Calculated properties

Compound	Space group	System	Theory	Strain normal to the (0001) plane [%]
PtAu	P-6m2	+0.75% biaxial strain in the (0001) plane	PBEsol	-0.752
O3-type NaCrS2	-	-2% biaxial strain parallel to (0001)	PBEsol	1.584